{"compound": "Ca2Fe(CN)2", "space_group": "C2/m", "system": "element: Fe", "method": "DFT-r2SCAN", "Fe EFG Vzz [10²¹ V/m²]": -23.44, "Fe quadrupolar asymmetry parameter ηQ": 0.08}
{"compound": "ScFe2Si2", "space_group": "Pbcm", "system": "element: Fe", "method": "DFT-r2SCAN", "Fe EFG Vzz [10²¹ V/m²]": -4.72, "Fe quadrupolar asymmetry parameter ηQ": 0.24}